First-principles data

* MgZrPd (P31m), neutral Mg-on-Pd antisite (6-fold site), 27-atom cell: r2SCAN+D3(BJ)+SOC (remark: doubtful: the average over energy may be far from the value at the Fermi level itself, and can even change the other way) electronic density of states near the Fermi level (within about 0.4 eV) 0.790 states/eV per atom
* copper molybdate-III: GGA-PBEsol (remark: not the ground state; doubtful: the moment doesn't fit the electron count, so bands are partly filled on this k-mesh) electronic density of states near the Fermi level (within about 0.4 eV) 0.229 states/eV per atom, spin polarization near EF -15.22 %, max. atomic spin moment ms 0.539 Bohr magnetons
* Zr₅ZnSn₃ (P6₃/mcm, no. 193), Sn-site In, on 1 of 12 sublattice sites: rVV10 electronic density of states near the Fermi level (within about 0.4 eV) 0.759 states/eV per atom
* Ti₂Ag (I4/mmm, no. 139), Ti-site As, on 1 of 18 sublattice sites: GGA-PBEsol electronic density of states near the Fermi level (within about 0.4 eV) 0.846 states/eV per atom
* TaNbMoAl₉ (Cm, no. 8): r²SCAN electronic density of states near the Fermi level (within about 0.4 eV) 0.186 states/eV per atom, spin polarization near EF 16.13 %, max. atomic spin moment ms 0.509 Bohr magnetons
* famatinite-type Cu₃SbSe₄, Sb-site Pd, on 1 of 4 sublattice sites: GGA-PBEsol electronic density of states near the Fermi level (within about 0.4 eV) 0.450 states/eV per atom
* Rh₂ZnSn₄ (R-3m, no. 166), Zn-site Ag, on 1 of 4 sublattice sites: DFT-LDA electronic density of states near the Fermi level (within about 0.4 eV) 0.434 states/eV per atom
* NaTi5Se8 (C2/m), neutral Se vacancy (site 3 of 4), 28-atom cell: r2SCAN+SOC electronic density of states near the Fermi level (within about 0.4 eV) 0.734 states/eV per atom
* TiPd₄Au₃ (I4/mmm, no. 139), neutral Au antisite on the Ti site, calculated in a cell of 32 atoms: HSE03 electronic density of states near the Fermi level (within about 0.4 eV) 0.364 states/eV per atom
* CaPdRuGe₂ (I-4m2, no. 119), Pd-site Pt, on 1 of 5 sublattice sites: r2SCAN+rVV10+SOC electronic density of states near the Fermi level (within about 0.4 eV) 0.360 states/eV per atom
* Ta₄Nb₂C₃ (P3m1, no. 156): HSE electronic density of states near the Fermi level (within about 0.4 eV) 0.216 states/eV per atom
* tetragonal tin monoxide, Sn-site Lu, on 1 of 16 sublattice sites: r2SCAN+D3(BJ) electronic density of states near the Fermi level (within about 0.4 eV) 0.111 states/eV per atom